Simulation summary

crystal & space group & case & theory & remark & result \\
\hline
P4S9 & P21/c & [100] axis strained uniaxially by -1% & r2SCAN+D3(BJ) & - & longest distance from S to its first shell of neighbours 2.117 Å \\
Zn3STe2 & C222 & -2.25% biaxial strain in the (001) plane & DFT-HSE06 & - & longest distance from S to its first shell of neighbours 2.440 Å; strain normal to the (001) plane 1.848 % \\
NbSn2Se2S4 & C2/m & -0.75% biaxial strain in the (001) plane & r2SCAN+D3(BJ) & - & longest distance from S to its first shell of neighbours 2.639 Å; strain normal to the (001) plane 0.360 % \\
stibnite Sb2S3 & Pnma & - & r2SCAN+D3(BJ) & - & longest distance from S to its first shell of neighbours 2.673 Å \\
HfZr2S3Te3 & Cm & +2.4% biaxial strain parallel to (001) & r2SCAN+D3(BJ) & - & longest distance from S to its first shell of neighbours 2.631 Å; strain normal to the (001) plane -1.354 % \\
Cd4HgS4Te & Cm & -0.8% biaxial strain parallel to (001) & DFT-HSE06 & - & longest distance from S to its first shell of neighbours 2.574 Å; strain normal to the (001) plane 0.993 % \\
RbKH2S2O6 & P1 & [001] axis strained uniaxially by +3% & DFT-HSE06 & - & longest distance from S to its first shell of neighbours 1.625 Å; mean transverse strain -0.663 % \\
Bi2O2S & Pnnm & at p = 1.5 GPa & DFT-HSE06 & doubtful: the cell's symmetry or starting geometry may have kept it from a lower structure & longest distance from S to its first shell of neighbours 3.806 Å; change in volume -3.468 % \\